Simulation summary

formula, space group, method, remark, result, experiment
EuTiO3Cl, C2/m, HSE, -, high-frequency dielectric constant 4.14; refr. index 2.04; birefringence 0.105; reflectivity below the band gap 0.116; electronic polarizability α_e 11.3 Å³ per formula unit, -
BaLaAgTe3, P21/m, r2SCAN and r2SCAN+rVV10, -, high-frequency dielectric constant 7.10; ionic dielectric constant ε_ion 6.47; refr. index 2.67; birefringence 0.181; reflectivity below the band gap 0.206; electronic polarizability α_e 34.2 Å³ per formula unit, -
CoCuF6Mg, #15, r2SCAN+U and HSE06, -, high-frequency dielectric constant 2.31; ionic dielectric constant ε_ion 3.60; refr. index 1.52; birefringence 0.029; reflectivity below the band gap 0.043; electronic polarizability α_e 7.27 Å³ per formula unit, -
NZP-type calcium titanium phosphate, -, r²SCAN, -, high-frequency dielectric constant 3.56; ionic dielectric constant ε_ion 10.9; refr. index 1.89; birefringence 0.009; reflectivity below the band gap 0.094; electronic polarizability α_e 49.4 Å³ per formula unit, -
AgC3O2N4H3, #2, r2SCAN and r2SCAN+rVV10, -, high-frequency dielectric constant 3.04; ionic dielectric constant ε_ion 2.10; refr. index 1.74; birefringence 0.228; reflectivity below the band gap 0.073; electronic polarizability α_e 12.8 Å³ per formula unit, -
yttrium thiophosphate (YPS4), #142, r²SCAN, -, high-frequency dielectric constant 5.47; ionic dielectric constant ε_ion 5.33; refr. index 2.34; birefringence 0.086; reflectivity below the band gap 0.161; electronic polarizability α_e 19.7 Å³ per formula unit, -
Ba2HfO6Ti, #99, HSE, -, high-frequency dielectric constant 4.46; refr. index 2.11; birefringence 0.048; reflectivity below the band gap 0.128; electronic polarizability α_e 17.6 Å³ per formula unit, -
F4LiO2Re, #113, r2SCAN and r2SCAN+rVV10, has imaginary modes, high-frequency dielectric constant 2.63; ionic dielectric constant ε_ion 3.29; refr. index 1.62; birefringence 0.001; reflectivity below the band gap 0.056; electronic polarizability α_e 7.94 Å³ per formula unit, -
CdO2Zn, #33, r²SCAN, -, high-frequency dielectric constant 5.83; ionic dielectric constant ε_ion 5.23; refr. index 2.41; birefringence 0.040; reflectivity below the band gap 0.172; electronic polarizability α_e 8.15 Å³ per formula unit, -
NiFe5O8, C2/m, HSE, -, high-frequency dielectric constant 5.84; refr. index 2.42; birefringence 0.182; reflectivity below the band gap 0.172; electronic polarizability α_e 21.8 Å³ per formula unit, -
KPbVO4, Pnma, HSE, -, high-frequency dielectric constant 3.89; refr. index 1.97; birefringence 0.078; reflectivity below the band gap 0.107; electronic polarizability α_e 13.2 Å³ per formula unit, -
CaCrO8P2, #12, HSE, -, high-frequency dielectric constant 3.80; refr. index 1.95; birefringence 0.362; reflectivity below the band gap 0.104; electronic polarizability α_e 16.2 Å³ per formula unit, -
AgBSe2, #15, r2SCAN and r2SCAN+rVV10, has imaginary modes, high-frequency dielectric constant 7.73; refr. index 2.78; birefringence 0.372; reflectivity below the band gap 0.222; electronic polarizability α_e 13.0 Å³ per formula unit; highest longitudinal-optic (LO) polar mode frequency 615 cm⁻¹, -
LiNbO6W, #113, HSE, -, high-frequency dielectric constant 4.60; refr. index 2.15; birefringence 0.212; reflectivity below the band gap 0.133; electronic polarizability α_e 13.3 Å³ per formula unit, -
F7ScSr2, #14, HSE, -, high-frequency dielectric constant 2.27; refr. index 1.51; birefringence 0.007; reflectivity below the band gap 0.041; electronic polarizability α_e 9.67 Å³ per formula unit, -
AgC2O2, P21/c, HSE, -, high-frequency dielectric constant 3.90; refr. index 1.98; birefringence 0.327; reflectivity below the band gap 0.107; electronic polarizability α_e 6.92 Å³ per formula unit, -
MoO7P2, #205, r2SCAN+U and HSE06, has imaginary modes, high-frequency dielectric constant 3.13; refr. index 1.77; birefringence 0.000; reflectivity below the band gap 0.077; electronic polarizability α_e 14.1 Å³ per formula unit; highest longitudinal-optic (LO) polar mode frequency 1292 cm⁻¹, -
9R-barium manganite, #166, r2SCAN+U and HSE06, -, high-frequency dielectric constant 5.21; ionic dielectric constant ε_ion 15.0; refr. index 2.28; birefringence 0.332; reflectivity below the band gap 0.153; electronic polarizability α_e 9.05 Å³ per formula unit, -
ClPrTe, #129, r2SCAN and r2SCAN+rVV10, -, high-frequency dielectric constant 8.10; ionic dielectric constant ε_ion 8.09; refr. index 2.85; birefringence 0.299; reflectivity below the band gap 0.230; electronic polarizability α_e 13.9 Å³ per formula unit, -
manganese selenide (MnSe), #186, r2SCAN and HSE06, -, high-frequency dielectric constant 5.34; ionic dielectric constant ε_ion 2.50; refr. index 2.31; birefringence 0.028; reflectivity below the band gap 0.157; electronic polarizability α_e 7.06 Å³ per formula unit, "MnSe (cubic, Fm-3m): refractive index 2.697; MnSe (α, Fm-3m): electronic permittivity 8 (between 0.1 and 1.0 eV, infrared reflectivity dispersion analysis)"
Mg4V2O9, P-3c1, r²SCAN, -, high-frequency dielectric constant 4.56; ionic dielectric constant ε_ion 11.8; refr. index 2.14; birefringence 0.018; reflectivity below the band gap 0.131; electronic polarizability α_e 19.3 Å³ per formula unit, -
Mn2TiO6, P-31m, HSE, -, high-frequency dielectric constant 7.55; refr. index 2.75; birefringence 0.147; reflectivity below the band gap 0.218; electronic polarizability α_e 14.0 Å³ per formula unit, -
anti-Ruddlesden–Popper Ca4As2O, I4/mmm, r²SCAN, -, high-frequency dielectric constant 6.93; ionic dielectric constant ε_ion 16.3; refr. index 2.63; birefringence 0.093; reflectivity below the band gap 0.202; electronic polarizability α_e 25.1 Å³ per formula unit, -
B4O12SrV3, #1, PBEsol+U, -, high-frequency dielectric constant 8.09; ionic dielectric constant ε_ion 9.79; refr. index 2.84; birefringence 0.840; reflectivity below the band gap 0.230; electronic polarizability α_e 33.8 Å³ per formula unit, -